Computed values

[r2SCAN meta-GGA] Ir2GaBa4O10 (space group Cmc2_1), Ir-193 Moessbauer spectrometry: mean IS (vs. metallic Ir) = -0.40 mm/s
[r2SCAN meta-GGA] Mg2Ir5SiB2 (space group P4/mbm), 193Ir Mössbauer spectrum: mean IS (vs. metallic Ir) = -0.45 mm/s
[r2SCAN meta-GGA] Al4Ir3Rh (space group I4/mmm), Ir-193 Moessbauer spectrometry: mean IS (vs. metallic Ir) = -0.48 mm/s
[r2SCAN meta-GGA] VCo5Ir6 (space group Immm), 193Ir Mössbauer spectrum: mean IS (vs. metallic Ir) = 0.79 mm/s
[r2SCAN meta-GGA] Ir4TiY2P3 (space group P-4m2), Ir-193 Moessbauer spectrometry: mean IS (vs. metallic Ir) = 0.08 mm/s
[r2SCAN meta-GGA] Ir5LaSi2 (space group Immm), Ir-193 Moessbauer spectrometry: mean IS (vs. metallic Ir) = -0.02 mm/s
[r2SCAN meta-GGA] La2NiIr3Sb4 (space group P-4m2), 193Ir Mössbauer spectrum: mean IS (vs. metallic Ir) = -0.25 mm/s
[r2SCAN meta-GGA] Y2RuIr3Ga4 (space group P-4m2), 193Ir Mössbauer spectrum: mean IS (vs. metallic Ir) = 0.76 mm/s
[r2SCAN meta-GGA] Ir5CoV6 (space group C2/m), Ir-193 Moessbauer spectrometry: mean IS (vs. metallic Ir) = 1.42 mm/s
[r2SCAN meta-GGA] CuIr6Rh5 (space group Immm), Ir-193 Moessbauer spectrometry: mean IS (vs. metallic Ir) = 0.42 mm/s
[r2SCAN meta-GGA] PdIr3La2Sb4 (space group P-4m2), Ir-193 Moessbauer spectrometry: mean IS (vs. metallic Ir) = -0.33 mm/s
[r2SCAN meta-GGA] Ga6Ir7Hf4 (space group Im-3m), Ir-193 Moessbauer spectrometry: mean IS (vs. metallic Ir) = 0.10 mm/s